First-principles data

F-terminated Si(100)-(2×1) (one F per dimer atom), recoil ejection of SiF from the surface, kick 50° from the outward normal at a random open azimuth to the group SiF as a whole, which has 3 Si-Si bonds to the surface and whose Si lies 1.51 Å below the highest atom, 1.18 nm² cell at 0 K, one trajectory after a recoil of 7.925 eV, the departing fragment being the kicked atoms with any ligands that hung on them, less any that have broken away
functional: r2SCAN molecular dynamics
remark: may be off, as the trajectory didn't conserve energy well
rise of the leaving fragment at t = 15.67 fs: 0.55 Å
rise of the leaving fragment at t = 31.3 fs: 1.00 Å
rise of the leaving fragment at t = 60.36 fs: 1.55 Å
rise of the leaving fragment at t = 96.18 fs: 2.03 Å
rise of the leaving fragment at t = 148.48 fs: 2.52 Å
rise of the leaving fragment at t = 194.25 fs: 3.02 Å

an O vacancy with added N near the interface of amorphous HfO2 on amorphous In2O3, 1.0 Å into the amorphous HfO2 from interface 1
functional: TASK
remark: one site in one model; shallow levels aren't counted; the defect moves or rebonds away from this site; includes a wider rearrangement of the stack; a more oxidized form may be more stable
preferred charge state for a Fermi level at the valence band top of amorphous In2O3: 5 e